First-principles data

r²SCAN predicts that BaPbSnO3 (P21/m) has a larger of the average electron and hole effective masses of 0.41 m_0.
r2SCAN+rVV10 predicts that Cd8Te7Cl2 (Cm) has a larger of the average electron and hole effective masses of 0.72 m_0.
r²SCAN gives Cu2CdSiSe4 (I-4) a larger of the average electron and hole effective masses of 1.00 m_0.
r²SCAN predicts that Mg3In2N4 (C2) has a larger of the average electron and hole effective masses of 1.49 m_0.
r2SCAN+rVV10 gives BaPb2S3 (I4/mmm) a larger of the average electron and hole effective masses of 0.29 m_0.
r²SCAN gives Li5ReO6 (C2/m) a larger of the average electron and hole effective masses of 2.81 m_0 and a ratio of the larger to the smaller of the average electron and hole effective masses of 1.45.
r²SCAN predicts that RaZn2P2 (P-3m1) has a larger of the average electron and hole effective masses of 0.45 m_0.
r²SCAN predicts that AgP2 (silver diphosphide) (P2_1/c) has a larger of the average electron and hole effective masses of 0.46 m_0.
r²SCAN gives AlSiP3 (Pnma) a larger of the average electron and hole effective masses of 0.47 m_0.
r2SCAN+rVV10 predicts that Tl17O7Br3 (P6_3/mmc) has a larger of the average electron and hole effective masses of 0.82 m_0.
r²SCAN gives SrPbS2 (R-3m) a larger of the average electron and hole effective masses of 0.46 m_0.
r2SCAN+rVV10 gives CsCaI3 (P63/mmc) a larger of the average electron and hole effective masses of 1.17 m_0 and a ratio of the larger to the smaller of the average electron and hole effective masses of 1.47.